Calculated properties

Tantalum replacing gallium (Ta_Ga) in beta-gallium oxide (space group C2/m) (charge +1, spin 1/2, on the Ga site with 6 O at a mean 2.00 Å, about Cs symmetry, nucleus: Ga with 4 O at 1.82 to 1.90 Å, 3.38 Å from the atom with the most spin) was studied in DD-PBE0 on HSE06 geometries (remark: sensitive to the k-mesh), where its ⁶⁹Ga quadrupole coupling constant equals 21.9 MHz and its integrated spin magnetization in the atom's Voronoi volume equals 0.001 electrons.

One impact of a neutral 50 eV Ar atom on β-Si3N4(0001) with 6.0 OH and 6.0 NH per nm² (incident along the normal, aimed at a point 0.1 Å from the highest Si atom, on a line that passes 0.96 Å from O 1.2 Å above the top and 1.84 Å from H 1.1 Å above the top, slab at 0 K) was studied in r²SCAN molecular dynamics (remark: one trajectory, not a mean), where its Ar projectile depth at deepest penetration (from the topmost host atom, positive downward) equals -0.91 angstrom, its nearest approach of the impinging particle to any hydrogen atom equals 1.89 angstrom, its nearest approach of the impinging particle to any nitrogen atom equals 1.88 angstrom, its nearest approach of the impinging particle to any oxygen atom equals 1.56 angstrom, its nearest approach of the impinging particle to any silicon atom equals 1.51 angstrom and its maximum recoil energy of any Si target atom equals 8.45 eV.